PBEsol predicts that intermetallic Mo2Co3RhCu2 in C222, no. 21 (remark: doubtful: it relaxed to a cell whose proportions differ from the given one's by over 8%) has a density of states within about 0.4 eV of the Fermi level of 0.777 states/eV per atom, a shear modulus (Hill average) of 107.2 GPa, a Young's modulus (Hill average) of 283.3 GPa, a highest zone-centre vibration of the computed cell of 270.3 cm⁻¹, an energy of mixing from MoRh2Cu and MoCo2Cu in the I4/mmm structure of 19.72 meV/atom and a Poisson's ratio (Hill average) of 0.321. r2SCAN+rVV10 predicts that a Mn-for-Ti substitution in Ti2CAs in R-3m, no. 166 (1 of 14 replaced) has a substitution energy of 2.40 eV. rVV10 gives the intermetallic MgYPt2 (110) surface in P4/mmm, no. 123 (film thickness 9.8 Å) a density of states within about 0.2 eV of the Fermi level of 0.359 states/eV per atom. r2SCAN+rVV10 gives a 2D sheet of ordered MoS1.5Te0.5 in Pmc21, no. 26 (1-layer slab) a calculated smallest direct gap of 1.588 eV. r²SCAN predicts that a neutral V vacancy in V3FeGaSe8 in R3m (26-atom cell, from the pure elements) (remark: doubtful: the cells may differ in a second way, such as a distortion that only some of them made, so their differences needn't come from the stated change) has a defect formation energy of 3.06 eV. r2SCAN+rVV10 gives a Ni-for-Zn substitution in strontium zinc nitride (Sr3ZnN) in R-3m, no. 166 (1 of 7 replaced) a substitution energy of 1.32 eV. HSE06 gives Se substituting for Si in K2NiF4-type Ca2SiO4 in I4/mmm (1 in 5) a substitution energy of 9.13 eV. r²SCAN predicts that a neutral Y-on-In antisite in intermetallic Y3Pd2In3 in P31m, no. 157 (simulation box of 24 atoms) has a mean outward shift of the defect site's first shell of neighbours of 0.029 Å and a largest shift of a host atom of 0.253 Å. PBEsol gives intermetallic Ca3Mg2Ag in P4/mmm, no. 123 a density of states within about 0.4 eV of the Fermi level of 0.751 states/eV per atom. HSE12 predicts that a 2D sheet of tin zinc oxide (Sn2ZnO3) in Pmn21, no. 31 (1-layer slab) has an electron affinity of 2.60 eV. PBEsol gives the intermetallic Pd5CuGa6 (010) surface in Cmmm, no. 65 (film thickness 19.5 Å) a surface energy of 0.98 J/m2. r²SCAN predicts that a Mo-for-Cr substitution in intermetallic Cr2Pd9Zn in P4/mmm, no. 123 (1 of 8 replaced) (remark: not the ground state) has a density of states within about 0.4 eV of the Fermi level of 1.002 states/eV per atom, a spin polarisation near the Fermi level of 34.18 % and a largest spin moment on one atom of 3.378 μB. r²SCAN predicts that a thin (100)-oriented layer of cerium copper silicide (CeCu2Si2) (ca. 8 Å thick, outermost cerium exchanged for yttrium) has a work function of 4.26 eV. PBEsol predicts that CsY2Br7 in Cmmm has an energy of formation of -2.04 eV/atom. r²SCAN predicts that a Ga-for-Ge substitution in Cu2Sb-type MnAlGe (1 of 8 replaced) has a density of states within about 0.4 eV of the Fermi level of 0.337 states/eV per atom, a spin polarisation near the Fermi level of 23.38 %, a net spin moment of the cell of 18.05 μB and a largest spin moment on one atom of 2.498 μB. PBEsol predicts that a neutral P-on-Pt antisite in TmPtP in P-6m2 (24-atom cell, from the pure elements) has a defect formation energy of 1.21 eV. PET-OMat-S (machine-learned potential) predicts that a Br-for-Pt substitution in platinum nitride (PtN2) in Pa-3, no. 205 (1 of 8 replaced) has a substitution energy of 5.24 eV. HSE06 gives intermetallic HfPtPd2 in Cmcm, no. 63 a calculated band gap of 0.00 eV. r²SCAN predicts that Cu2CdGeSeS3 in Cm, no. 8 has a density of 4.917 g/cm³, a mean distance to the nearest neighbour of 2.317 Å, a lattice constant a of 7.877 Å, a lattice constant b of 7.865 Å, a lattice constant c of 6.582 Å and a β of the conventional cell of 126.2 °. HSE06 predicts that the intermetallic ScFeAl2 (110) surface in P4/mmm, no. 123 (film thickness 6.2 Å) (remark: doubtful) has a spin polarisation near the Fermi level of -1.31 %. PBEsol predicts that PtAgCuAl9 in P4mm has a density of states within about 0.4 eV of the Fermi level of 0.302 states/eV per atom. r²SCAN predicts that intermetallic Ag9Cu in P4/m, no. 83 has a lattice constant a of 6.435 Å, a lattice constant c of 4.041 Å, a density of 10.27 g/cm³, a mean distance to the nearest neighbour of 2.831 Å and a shortest distance between two atoms of 2.816 Å. TPSS gives a Pd-for-In substitution in intermetallic PtIn2 in Fm-3m, no. 225 (1 of 16 replaced) (remark: doubtful: it includes the strain energy of another functional's geometry) a substitution energy of 0.54 eV. rev-vdW-DF2 gives Sr2CaBN3 in P4/mmm, no. 123 a calculated band gap of 0.97 eV. HISS predicts that the (010) surface of Fe2Zr3Si4 in C2/m (3.9 Å film) has a calculated band gap of 0.00 eV. r²SCAN predicts that a neutral Sr-on-Au antisite in intermetallic SrPd3Au2 in P6/mmm, no. 191 (simulation box of 36 atoms) has a mean outward shift of the defect site's first shell of neighbours of 0.100 Å and a largest shift of a host atom of 0.216 Å. r²SCAN predicts that Cd4HgSe2Te3 in R3m, no. 160 has a hole mass (harmonic mean over directions) of 0.139 m_e. r²SCAN predicts that the intermetallic Mg5Rh4Pt (110) surface in P4/mmm, no. 123 (film thickness 4.4 Å) has a density of states within about 0.2 eV of the Fermi level of 1.264 states/eV per atom. r²SCAN predicts that Mo substituting for Ti (site 1 of 2) in HfTi2Cr2N5 in R3m (1 in 8) (remark: doubtful: it includes the strain energy of another functional's geometry) has a substitution energy of 3.04 eV. vdW-DF-C09 predicts that P substituting for C in V4SnC2Se in P-6m2 (1 in 8) (remark: doubtful: it includes the strain energy of another functional's geometry) has a substitution energy of 0.60 eV. HSE06 predicts that the (100) facet of tantalum niobium tungsten silicide (TaNbWSi6) in Fmm2, no. 42 (film thickness 4.6 Å) (remark: doubtful: it includes the strain energy of another functional's geometry) has a surface energy of 2.26 J/m2. HSE06 predicts that a neutral vacant Te site (site 3 of 6) in magnesium mercury zinc telluride (Mg2HgZn3Te6) in P3m1, no. 156 (simulation box of 36 atoms) has a calculated widest gap near the Fermi level of 2.131 eV and a calculated gap between filled and empty levels of 2.131 eV.